Compound & Symmetry & System & Method & Result \\
\hline
Mo1 S4 V1 & P-6m2, #187 & +3% biaxial strain in the (0001) plane & DFT-LDA & net moment 0.10 μB per atom \\
MnZnO3 & R32 & - & GGA-PBEsol & calculated band gap 1.20 eV \\